Computed values

At the r²SCAN+rVV10 level, Br6 Cs1 Y1 Zn1 [P312, trigonal] shows a mean electron effective mass of 0.85 m_e.
At the r²SCAN+rVV10 level, Eu2(C4O4)2(C2O4)·4H2O [P21/c, monoclinic] shows a mean electron effective mass of 18.00 m_e.
According to r²SCAN+U+rVV10, Br1 Cl1 Cr1 [Cm, monoclinic] has a mean electron effective mass of 1.80 m_e.
According to DFT (r2SCAN), Al2 S3 [Cc, monoclinic] has a mean electron effective mass of 0.61 m_e.